Al2Te3 [Cc] by r²SCAN+rVV10 => energy of formation -0.52 eV/atom; vs observed: Al2Te3 (phase not stated): formation enthalpy -78 kcal/mol (298 K, combustion microbomb calorimetry)